DFT results

Li1 Na1 Rb2 Se4 Zn2 (No. 21)
functional: vdW-DF2
volume: 27.9 Å³ per atom